DFT results

Formula & Symmetry & Case & Method & Remark & E$_{vac}$ − E$_F$ [eV] \\
\hline
NiCoFe$_3$ & P4mm & (110) surface, 3.5 Å thick layer & vdW-DF-C09 & - & 4.48 \\
AlCuRh$_2$ & Fm$\bar{3}$m & (110) surface, 4.2 Å thick layer & r²SCAN & - & 4.87 \\
Au$_3$Sc & Pmmn & (100) surface, 9.6 Å thick layer & WC & - & 4.27 \\
Cu$_8$Sb & I4/mmm & (110) surface, 11.0 Å thick layer & MS1 & - & 4.49 \\
Ni$_3$Te$_2$Se$_4$ & C2/m & (110) surface, 14.4 Å thick layer & r2SCAN+rVV10 & - & 5.35 \\
MoGe$_2$ & P6$_2$22 & (0001) surface, 9.0 Å thick layer & MS0 & - & 4.28 \\
RhIrGe$_4$ & I4$_1$/amd & (110) surface, 6.2 Å thick layer & HSE12+SOC & - & 4.64 \\
Zn$_3$Sc$_4$Si & R$\bar{3}$m & (10$\bar{1}$0) surface, 6.7 Å thick layer & r²SCAN & - & 3.56 \\
ZrRhGa & P-62m & (10-10) surface, 12.5 Å film & HSE06 & - & 4.03 \\
AuCu2NiSn2 & C2/m & (100) surface, 13.0 Å film & HSE03 & - & 4.52 \\
Al$_2$Co$_3$B$_2$ & Cmmm & (100) surface, 4.4 Å thick layer & vdW-DF-C09 & doubtful: the cell's symmetry or starting geometry may have kept it from a lower structure & 4.62 \\
Ti3FeRh2 & P4/mmm & (101) surface, 5.6 Å film & r²SCAN & - & 3.62 \\
TaSnSSe3 & - & Bi substituting for Se (next to 1 Sn and 2 Ta) in a sheet, 16.7% Bi & HSE06 & doubtful & 5.11 \\
AlNi$_2$Ti$_2$ & P4/mbm & (100) surface, 6.7 Å thick layer & HSE12s & - & 3.93 \\
InCu$_3$ & P6$_3$/mmc & (0001) surface, 8.6 Å thick layer & r²SCAN & - & 4.62 \\
AlCuW & P3$_1$12 & (0001) surface, 8.5 Å thick layer & r2SCAN+SOC & - & 4.54 \\
CuNiS$_4$ & - & P$_{\mathrm{S}}$ (site 2 of 2) in a sheet, on 1 of 24 sublattice sites & r2SCAN+rVV10 & - & 5.12 \\
InAu$_2$Mg$_3$ & Pmc2$_1$ & (110) surface, 7.9 Å thick layer & TM & - & 3.93 \\
Sc2Rh3Ga & P-3m1 & (10-10) surface, 11.4 Å film & r2SCAN+SOC & - & 3.80 \\
Mo$_8$WNb$_2$ & C2/m & (110) surface, 9.3 Å thick layer & r²SCAN & - & 3.67 \\
Rh$_2$Ge & - & (100) film, ~11 Å thick, outermost Rh replaced by Ir & HSE06 & - & 4.70 \\
Cu$_2$Nb & P6/mmm & (11$\bar{2}$0) surface, 10.6 Å thick layer & r2SCAN+D3(BJ)-ATM & - & 4.79 \\
Bi$_5$SbS$_3$Te$_6$ & - & neutral Bi$_{\mathrm{S}}$ (site 2 of 3) in a sheet, periodic cell with 30 atoms & PBEsol & doubtful & 5.12 \\
IrRhPd & P-3m1 & (10-11) surface, 9.2 Å film & HSE06 & - & 5.14 \\